{"formula": "Si(100)-(2×1), with one H on each dimer atom", "case": "reaction Si-H* + SiH2(NEt2)2 → Si-SiH2(NEt2)* + HNEt2 (ligand exchange on a hydrogen-ended surface), 1.18 nm² cell", "xc": "HSE06-D3(BJ)//r2SCAN+rVV10", "remark": "not checked against measurements; a higher saddle may lie on the way; a lower path may exist; crowded by its periodic images; the by-product is still bonded; the saddle covers only part of the step; the saddle may be that of another motion", "reverse barrier (from the adsorbed products) [eV]": 0.21}
{"formula": "amorphous 5:1:6 indium-gallium-zinc oxide", "case": "O atom (bonded to 1 In and 3 Zn; 2.67 Å from the defect) at interstitial H (charge +1; as a hydroxyl; nearest metals Zn at 2.5 Å, In at 2.5 Å, Ga at 2.6 Å, Zn at 2.7 Å and Zn at 3.0 Å)", "xc": "DFT (r2SCAN)", "remark": "not checked against measurements; a learned potential made the glass; includes a lasting rearrangement of the glass; without the cell's charged background, about 0.2 eV higher per unit of positive charge; with the core hole its sign may differ", "initial-state O 1s binding-energy shift (relative to its element's mean in the defect-free film) [eV]": 0.01, "initial-state O 1s binding-energy shift (relative to the same atom without the defect) [eV]": -0.10}
{"formula": "amorphous Al2O3 with 7.2 OH per nm²", "case": "MoO2Cl2 adsorbed on a full inhibitor layer of chlorotrimethylsilane (bound by SiMe3Cl + H* → SiC3H9* + HCl; 2.7 per nm²), less one molecule per cell,, 1.11 nm² cell, gas at 10 Pa", "xc": "transition-state theory on r2SCAN+rVV10", "remark": "not checked against measurements; one patch of a glass that a learned potential made; the slab has a lower form; with estimated vibrations", "log10 of the equilibrium fractional coverage by the intact molecule, ignoring reactions (400 °C)": -4.9}
{"formula": "m-HfO₂", "case": "C at the Hf position, charge q = 0, off-site relaxation of C, quasi-interstitial beside the vacant site", "xc": "hybrid DFT (HSE06)", "on-site force constant of C (softest direction) [eV/Å²]": 25.1, "on-site force constant of C (intermediate direction) [eV/Å²]": 67.3, "on-site force constant of C (stiffest direction) [eV/Å²]": 83.1}
{"formula": "V_O defect in amorphous InGaZnO₄ with a low density of 5.53 g/cm³", "case": "168-atom cell, configuration 4", "xc": "r2SCAN + transition-state theory", "remark": "a learned potential made the glass; not checked against measurements; corrected for the glass's own relaxation", "log10 of the defect's diffusivity in cm²/s (charge +2, at 100 °C)": -18.1, "log10 of the defect's diffusivity in cm²/s (charge +2, at 200 °C)": -14.4, "log10 of the defect's diffusivity in cm²/s (charge +2, at 300 °C)": -12.0, "log10 of the defect's diffusivity in cm²/s (charge +2, at 400 °C)": -10.3}
{"formula": "tetragonal rutile SnO₂", "case": "Ru at the Sn position, lowest-energy configuration for each charge state", "xc": "hybrid DFT (HSE06)", "remark": "the supercell may bias an open shell's anisotropy; not checked against measurements", "change in formation energy at a hydrostatic volume change of -1.5% (charge +1, Fermi level at the valence band top) [meV]": -105, "change in formation energy at a hydrostatic volume change of +1.5% (charge +1, Fermi level at the valence band top) [meV]": 99, "change in formation energy at -2% biaxial strain in the (001) plane (charge +1, Fermi level at the valence band top) [meV]": -174, "change in formation energy at +2% biaxial strain in the (001) plane (charge +1, Fermi level at the valence band top) [meV]": 125, "change in formation energy at -1% strain under uniaxial stress along [100] (charge +1, Fermi level at the valence band top) [meV]": -19, "change in formation energy at +1% strain under uniaxial stress along [100] (charge +1, Fermi level at the valence band top) [meV]": 13}
{"formula": "model SiOCH: methylated a-SiO₂, 2.8 Si-CH₃ nm⁻², 1.4 OH nm⁻²", "case": "reaction OctPO3H2 → C8H18O3P* + H* (by O-H scission, opening one of the surface's Si-O bonds; OctPO3H2 = octylphosphonic acid), at a gas pressure of 10 Pa, in a 2.90 nm² simulation cell", "xc": "transition-state theory on r2SCAN+rVV10", "remark": "this method missed its lab check on sticking probabilities; one patch of a glass that a learned potential made; the slab may have a lower form; with estimated vibrations", "log10 of the prefactor of the reaction from the adsorbed state in s⁻¹ (250 °C)": 11.6, "log10 of the rate constant of the reaction from the adsorbed state in s⁻¹ (250 °C)": -2.4}
{"formula": "clean (110) facet of W", "case": "reaction Mo(C6H6)2 → Mo(C6H6)* + C6H6* at a full inhibitor layer of butanethiol (bound by BuSH → C4H9* + S* + ½ H2; 2.7 per nm²), cell footprint 1.48 nm²", "xc": "r2SCAN+rVV10", "remark": "not checked against measurements; from a constrained structure, not a true saddle; the inhibitors move aside, over an unknown barrier", "activation barrier (from the adsorbed state) [eV]": 2.11}
{"formula": "Si₂N₂O", "sg": "Cmc2₁", "case": "Si vacancy, charge -3, spin 1/2, about C1 symmetry, nucleus: Si with 3 N at 1.63 to 1.77 Å and 1 O at 1.65 Å, 3.01 Å from the atom with the most spin", "xc": "hybrid DFT (HSE06)", "net spin on the atom (in its Voronoi cell) [electrons]": -0.003, "net s spin on the atom (in its PAW sphere) [electrons]": -0.001, "net p spin on the atom (in its PAW sphere) [electrons]": -0.002}
{"formula": "cubic Y₂O₃", "case": "O-H pair (Oᵢ–Hᵢ), charge +1, atom: O with 1 H at 0.99 Å, 4 Y at 2.37 to 2.81 Å and 1 O at 2.72 Å, 1.0 Å from the defect", "xc": "HSE06 ΔSCF on r2SCAN geometries", "remark": "such values missed their lab check", "core-level O 1s binding-energy shift (relative to the perfect crystal) [eV]": 2.70}
{"formula": "interstitial vanadium inside the layer in free-standing monolayer 2H-MoSe2", "xc": "rev-vdW-DF2", "remark": "not checked against measurements", "binding energy of the free neutral atom to the sheet (positive if bound) [eV]": 2.80}
{"formula": "clean (0001) facet of Ru", "case": "reaction Hf(OtBu)4 → Hf(OtBu)3* + OtBu* (Hf(OtBu)4 = tetrakis(tert-butoxo)hafnium) at a full inhibitor layer of ethanol (bound by EtOH → C2H5O* + ½ H2; 5.7 per nm²), cell footprint 1.57 nm²", "xc": "r2SCAN+rVV10", "remark": "not checked against measurements; from a constrained structure, not a true saddle; the inhibitors move aside, over an unknown barrier", "transition-state energy (relative to the separated reactants) [eV]": 2.72, "activation barrier (from the adsorbed state) [eV]": 3.59, "shift of the transition-state energy by the inhibitor (inhibited less uninhibited surface, each at its best site) [eV]": 5.16}
{"formula": "Co(0001) with adsorbed SiHCl₃ and no other surface species or termination layer", "case": "adsorbed without dissociation, 1.19/nm²", "xc": "rev-vdW-DF2", "remark": "the same calculation in r2SCAN+rVV10 missed its lab check; at best metastable, as a reacted form is lower in r2SCAN+rVV10", "adsorption energy (negative if bound) [eV]": -0.41}
{"formula": "gas-phase dissociation AsH(iPr)⁺ (rearranged) → AsH⁺ + iPr", "xc": "ωB97M-V//ωB97X-D3(BJ)", "remark": "not checked against measurements", "dissociation energy at 0 K [eV]": 3.99}
{"formula": "electron-impact fragmentation of AlF(NH₂)₂ gas into the positive ion AlF(NH₂)⁺ and the negative ion NH₂⁻", "xc": "B2GP-PLYP-D3(BJ)//ωB97X-D3(BJ)", "remark": "not checked against measurements", "thermochemical threshold energy at 0 K [eV]": 11.49}
{"formula": "COOH* → CO₂* + H* on Al/Ni-terminated NiAl(110)", "xc": "rev-vdW-DF2", "remark": "this method missed its lab check", "activation barrier from the adsorbed reactant [eV]": 0.94}
{"formula": "beta-Si3N4", "sg": "P63/m", "case": "O on N's site next to a vacancy of Si, in its lowest form at each charge", "xc": "hybrid DFT (HSE06)", "remark": "not checked against measurements", "lowest principal value of the elastic dipole (positive if it expands the crystal) (charge -3, Fermi level at the valence band top) [eV]": -0.4, "middle principal value of the elastic dipole (positive if it expands the crystal) (charge -3, Fermi level at the valence band top) [eV]": 9.6, "highest principal value of the elastic dipole (positive if it expands the crystal) (charge -3, Fermi level at the valence band top) [eV]": 11.7}
{"formula": "amorphous 10:1:1 indium-gallium-zinc oxide", "case": "In atom (bonded to 5 O; 3.89 Å from the defect) at an O vacancy (charge +2; the missing O was bonded to 4 In; nearest metals In at 2.2 Å, In at 2.5 Å, In at 2.6 Å, In at 2.6 Å and In at 3.7 Å)", "xc": "LAK on r2SCAN geometries", "remark": "such values missed their lab check, which had only other elements; a learned potential made the glass", "quadrupole coupling C_Q of ¹¹⁵In [MHz]": -83}
{"formula": "amorphous Ga₂O₃ (a-Ga₂O₃)", "case": "Ga atom (bonded to 4 O; 3.73 Å from the defect) at interstitial H (charge +1; as a hydroxyl; nearest metals Ga at 2.4 Å, Ga at 2.5 Å, Ga at 2.6 Å, Ga at 2.7 Å and Ga at 3.2 Å)", "xc": "DFT (r2SCAN)", "remark": "such values missed their lab check; a learned potential made the glass", "quadrupole coupling C_Q of ⁷¹Ga [MHz]": -15.7, "field-gradient asymmetry η": 0.48}
{"formula": "isolated neutral Fe–Cs diatomic system", "case": "energies in the center-of-mass system, collision at zero impact parameter, lowest state found", "xc": "scalar-relativistic r2SCAN", "remark": "not checked against measurements", "distance of closest approach (at 1000 eV) [Å]": 0.624, "distance of closest approach (at 3000 eV) [Å]": 0.4483}
{"formula": "ZnO", "case": "Ti at the Zn position", "xc": "DD-RSH-CAM", "remark": "a further charge may be stable; this method missed its lab check", "highest stable charge [e]": 2, "lowest stable charge [e]": 0.00}